First-principles data

At the r²SCAN level, Nd6WO12 [R-3] shows a conduction-band effective mass parallel to the ab plane of 15 mₑ and an effective electron mass in the c direction of 5.7 mₑ. At the r²SCAN level, Cs2Tl2PtO6 [C2/m] shows an electron effective mass in a direction tilted 7 degrees from the c axis of 0.57 mₑ, a me* (7° from a*) of 0.73 mₑ and an electron mass parallel to the b-axis of 0.74 mₑ.